First-principles data

1. molybdenum at the coincidence-lattice interface between Rh(111) and the N-terminated (000-1) face of wurtzite-structure AlN, one impurity atom per 0.75 nm², near-coincidence match of 4:3 surface cells, in-plane rotation 30°, misfit accommodated by straining AlN -0.1% and -0.1%: RPBE (remark: not checked against measurements; an idealized interface, with no sites tried inside the AlN) ΔE_seg for the most stable segregation site, bulk Rh substitutional reference (negative = attractive) -0.23 eV
2. Hf at the Σ5 (210)[001] symmetric tilt grain boundary in fcc Rh, one solute atom per 0.81 nm²: GGA-PBEsol (remark: the same calculation in r2SCAN missed its lab check) ΔE_seg for the most stable segregation site, bulk Rh substitutional reference (negative = attractive) -0.56 eV